Calculated properties

With r2SCAN meta-GGA, we obtain for the point defect As_{Sb} in Cu2SbTi [P4/mmm] (1 out of 8) a mean density of states in a window of roughly ±0.4 eV centred on EF of 0.447 states/eV per atom.

With r²SCAN+rVV10, we obtain for a neutral F vacancy (site 2 of 2) in Ba2AgCuTe2F2 [P-4m2] (32-atom cell) a cell spin magnetic moment of 1 μB and a max. atomic spin moment ms of 0.036 μB.

With DFT (PBEsol), we obtain for Ni4Au2Sn7 [C2/m] a volume per atom of 19.0 A^3/atom.

Calculations on an AlScTiZr(100) slab [P4/nmm] (8.3 Å thick) with r2SCAN meta-GGA yield a workfunction of 3.52 eV.

Calculations on a CoCr(001) slab [Pmma] (4.3 Å thick) with r2SCAN meta-GGA yield a workfunction of 4.63 eV.

With PET-OMAD-S (machine-learned potential), we obtain for Nb4RuV [Cmmm] an enthalpy of formation of -0.10 eV per atom.

Calculations on a Nb5S2(110) slab [I4/mmm] (9.5 Å thick) with HSE06 hybrid DFT yield a mean density of states in a window of roughly ±0.2 eV centred on EF of 0.449 states/eV per atom.

Calculations on an AsCsK2O4(100) slab [I-42m] (6.4 Å thick) with DFT (PBEsol) yield an EA of 1.13 eV.

Calculations on the point defect As_{Co} in Co2HfSi2 [I4/mmm] (1 out of 10) with r²SCAN+rVV10 yield a substitution energy of 3.40 eV.

Calculations on the (001) surface of K2TlCl3 [Immm] (20.0 Å film) with r²SCAN+D3(BJ)-ATM yield an EA of 0.93 eV.

With r2SCAN meta-GGA, we obtain for the point defect Tl_{Cd} in CdCu2S4Si [I-42m] (1 out of 5) a cell spin magnetic moment of 1 μB and a max. atomic spin moment ms of 0.159 μB.

With MS0, we obtain for the neutral point defect V_{Pt} (site 3 of 3) in Ge2PdPt3 [Pmc21] (24-atom simulation cell) a mean density of states in a window of roughly ±0.4 eV centred on EF of 0.220 states/eV per atom.

With r²SCAN+SOC, we obtain for AsBiGa2 [I-42d] a calculated energy gap between occupied and unoccupied states of 0.042 eV.

Calculations on the neutral point defect V_{La} in Ag3Al4GaLa2 [P-4m2] (30-atom simulation cell) with r2SCAN meta-GGA yield an average nearest-neighbor outward relaxation at the defect site of -0.005 Å and a displacement d_max of the most displaced host atom of 0.071 Å.

Calculations on the neutral point defect S_{As} in keutschite (AgAsCu2S4) (40-atom simulation cell) with HSE06 hybrid DFT yield a calculated energy gap between occupied and unoccupied states of 0.555 eV, a cell spin magnetic moment of 1 μB and a max. atomic spin moment ms of 0.132 μB.

Calculations on the neutral point defect V_{B} in B2Ir7Y3 [C2/m] (36-atom cell, μi = μi(pure element)) with r²SCAN+SOC (remark: doubtful: it includes the strain energy of another functional's geometry) yield a defect formation energy of 1.58 eV.

With r²SCAN-L, we obtain for P substituting for N in Sr2N2I [C2/c] (1 in 12) a mean density of states in a window of roughly ±0.4 eV centred on EF of 0.425 states/eV per atom.

Calculations on the neutral point defect Au_{Ga} (4-fold site) in Au4Ca2Ga3Mg [P-4m2] (30-atom simulation cell) with HSE06 hybrid DFT yield a mean density of states in a window of roughly ±0.4 eV centred on EF of 0.363 states/eV per atom.

With r²SCAN+rVV10, we obtain for Sc3CoIn2 [P4/mmm] a volume per atom of 19.9 A^3/atom.

Calculations on a VW8(100) slab [I4/mmm] (14.1 Å thick) with r2SCAN meta-GGA yield a mean density of states in a window of roughly ±0.2 eV centred on EF of 0.668 states/eV per atom.

Calculations on the neutral point defect Te_{i} in HfSe8Te2Ti4 [P-3m1] (45-atom cell, μi = μi(pure element)) with rev-vdW-DF2 (remark: doubtful: it includes the strain energy of another functional's geometry) yield a defect formation energy of 2.59 eV.

Calculations on HfO6Sr2Zr [I4/m] with DFT (PBEsol) yield a calculated E_gap of 3.85 eV.

Calculations on VCu3 [I4/mmm] with DFT (PBEsol) yield a mean density of states in a window of roughly ±0.4 eV centred on EF of 0.659 states/eV per atom.

With HSE06 hybrid DFT, we obtain for the (11-20) surface of LaAgSeTe [R-3m] (7.1 Å film) a γ_surf of 0.43 J/m^2.